Calculated properties

Cu2O(100) slab with 5.6 bridge-bonded OH per nm² (native Cu oxide model), reaction [C2H3O2]* + MoCl5 → Cl* + [C2H3O2]MoCl4* at a full inhibitor layer of acetic acid (bound by AcOH + OH* → C2H3O2* + H2O; 5.6 per nm²), less one molecule per cell,, 1.43 nm² cell, gas at 10 Pa by transition-state theory on r2SCAN+rVV10 (remark: not checked against measurements; from a constrained structure, not a true saddle; in the adsorbed product the ligand only bridges to the surface; the constraint may raise the top; the product can fall back, so it assumes a further step that takes 1 s; with estimated vibrations) -> log10 of the net rate per site in s⁻¹ at 250 °C, ignoring competing reactions -0.2, log10 of the net rate per site in s⁻¹ at 400 °C, ignoring competing reactions -0.3, log10 of the net rate per site in s⁻¹ at 550 °C, ignoring competing reactions -2.3
(101) face of α-cristobalite (SiO2) bearing 4.9 NH2 groups per square nanometer, reaction N-H* + MoCl5 → N-MoCl4* + HCl, 1.63 nm² cell, gas at 10 Pa by transition-state theory on rev-vdW-DF2//r2SCAN+rVV10 (remark: this method missed its lab check on sticking probabilities; the adsorbed by-product has given its proton to another atom; the slab has a lower form; the surface is metastable, as it has a lower form) -> log10 of the net rate per site in s⁻¹ at 150 °C, ignoring competing reactions 4.2, log10 of the net rate per site in s⁻¹ at 250 °C, ignoring competing reactions 4.1, log10 of the net rate per site in s⁻¹ at 350 °C, ignoring competing reactions 4.1, log10 of the net rate per site in s⁻¹ at 450 °C, ignoring competing reactions 3.8